First-principles data

Au$_6$Si [P4/mmm]
functional: AM05
E$_f$: 0.00 eV/atom

ordered Hf$_{0.5}$Zr$_{0.5}$In$_3$ [P4/mmm]
functional: SOGGA
remark: doubtful: it includes the strain energy of another functional's geometry
E$_f$: -0.24 eV/atom